Calculated properties

| crystal | space group | system | functional | remark | result |
|---|---|---|---|---|---|
| HgTiI3 | P-6c2 | - | r2SCAN+rVV10 | - | crystal density 5.10 g/cm^3; E_hull (compound itself excluded from the hull) 110 meV atom⁻¹; cohesive energy 2.66 eV per atom |
| Na3Li4Cu2Cl11 | P-1 | compare: mixture | PBEsol | - | DFT energy gap at the PBEsol level 0.68 eV |
| Co₂MoP₃Re₃ | Amm2 | no spin | r²SCAN | - | E_f -0.30 eV per atom |
| C₅Ca₄Ni₃ | C2/m | - | r²SCAN | - | E_f -0.26 eV per atom |
| ClNSi | Pca2₁ | - | HSE06 | - | theoretical min. direct gap 6.88 eV |
| ordered RbMg₀.₅Zn₀.₅Br₃ | P4/m | - | r²SCAN | - | V/N 29.5 Å³/atom |
| Mn₂NiSi₃Y₂ | P4/nmm | - | PBEsol | the magnetic order is undecided | total magnetic moment per atom 0.00 Bohr magnetons per atom |
| AlSnSr | P6₃/mmc | - | r²SCAN | - | shear modulus G 31 GPa; elastic modulus 75 GPa |
| CsMo₂NdO₈ | Pccm | - | r2SCAN+rVV10 | - | V/N 16.5 Å³/atom |
| BaTe₂ (barium ditelluride) | I4/mcm | - | r2SCAN+rVV10 | - | crystal density 5.63 g/cm^3; E_hull (compound itself excluded from the hull) -5 meV atom⁻¹; cohesive energy 3.84 eV per atom |
| TiNI (titanium nitride iodide) | P3m1 | - | r2SCAN+rVV10 | - | E_f -0.94 eV per atom |
| Al₂BaSi₂ | I4/mmm | - | r2SCAN+rVV10 | - | crystal density 3.62 g/cm^3; E_hull (compound itself excluded from the hull) 10 meV atom⁻¹; cohesive energy 4.24 eV per atom; density of states at the Fermi energy 0.18 per eV per atom |